HSE06 run on Pd6Sc3Lu2Y (No. 71), +1% uniaxial strain along [001], other dimensions held finished: calculated electronic band gap = 0.00 eV
optB88-vdW run on Sr2ScTaO6 (P4/mmm), +1.5% uniaxial strain along [001] finished: calculated electronic band gap = 1.40 eV
HSE06 run on Sn4TiSe8Te2 (P3m1) finished: calculated electronic band gap = 0.00 eV
HSE06 run on VMn3Te8 (R-3m) finished: calculated electronic band gap = 0.00 eV
PBEsol run on BiPbRb (No. 186), +1% biaxial strain in the (11-20) plane (remark: doubtful: the gap is so narrow that the bands may be crossed or inverted) finished: calculated electronic band gap = 0.14 eV
HSE06 run on Pt2Te2Se3S5 (No. 1) finished: calculated electronic band gap = 0.66 eV
HSE06 run on Ga2In2STe5 (No. 8), +3% biaxial strain in the (100) plane finished: calculated electronic band gap = 0.70 eV
HSE06+D3 run on C5H4O3 (No. 14), at 4 GPa finished: calculated electronic band gap = 4.40 eV
HSE06 run on NbZrC (No. 164), at 10 GPa finished: calculated electronic band gap = 0.00 eV
r2SCAN+rVV10 run on Co5Cr2Ta (No. 65) finished: calculated electronic band gap = 0.00 eV
HSE06 run on ScBiCu2Se4 (No. 121) finished: calculated electronic band gap = 1.47 eV
PBEsol run on β-PbO2 (P42/mnm), +3% biaxial strain in the (001) plane, other dimensions held finished: calculated electronic band gap = 0.00 eV; vs expt.: unstrained PbO2 (β, P42/mnm): optical gap = 1.7 eV
HSE06 run on InAg2SbSe4 (No. 5) finished: calculated electronic band gap = 1.33 eV
PBEsol run on Ti4TaCrGe4 (P3m1) finished: calculated electronic band gap = 0.00 eV
LDA run on PtI2Br (No. 15), +2% biaxial strain in the (001) plane, other dimensions held (remark: doubtful: the gap is so narrow that the bands may be crossed or inverted) finished: calculated electronic band gap = 0.06 eV
DD-RSH-CAM run on ZrP2O6H2 (No. 164), on the lattice of ZrP2O6F2 finished: calculated electronic band gap = 8.49 eV
LDA run on Al2MgGeO6 (No. 164), -2.4% biaxial strain in the (0001) plane finished: calculated electronic band gap = 0.62 eV
HSE06 run on Rh2NiCu2Al5 (Cm) finished: calculated electronic band gap = 0.00 eV
GLLB-SC run on Al3BAs3Sb (No. 38), -1% uniaxial strain along [001] finished: calculated electronic band gap = 1.31 eV
HSE06 run on In2AgAu2Pt (No. 160), at 6 GPa finished: calculated electronic band gap = 0.00 eV
LDA run on Al3InAs3P (No. 38), +1.5% shear strain between [100] and [001] finished: calculated electronic band gap = 1.00 eV
HSE06 run on Ni2SnSeS2 (No. 12) finished: calculated electronic band gap = 0.00 eV
HISS run on C8H7NS2 (No. 4) finished: calculated electronic band gap = 2.81 eV
HSE06 run on AuNaKFrTe2 (No. 156), on the lattice of FrKAgAuTe2 finished: calculated electronic band gap = 0.23 eV
OFR2 run on HfAuZn4 (P6/mmm) finished: calculated electronic band gap = 0.00 eV
r2SCAN run on CuNiPdY3Si3 (No. 174), +1.2% biaxial strain in the (0001) plane finished: calculated electronic band gap = 0.00 eV
PBEsol+DMFT run on NiCo2Ge3 (No. 123) finished: calculated electronic band gap = 0.00 eV
r2SCAN run on ZnH12TeO9 (R3), at 3 GPa finished: calculated electronic band gap = 4.66 eV
HSE06 run on Al2Mn3PdZr2 (No. 156), no spin finished: calculated electronic band gap = 0.00 eV
vdW-DF2 run on Ta7Co (I4/mmm) finished: calculated electronic band gap = 0.00 eV
OFR2 run on IrMo3Ta4 (No. 47), +1.6% biaxial strain in the (001) plane finished: calculated electronic band gap = 0.00 eV
HSE06 run on Ag3Ni5 (No. 65), on the lattice of Ni5Cu3 (remark: doubtful: it relaxed to a cell whose proportions differ from the given one's by over 8%) finished: calculated electronic band gap = 0.00 eV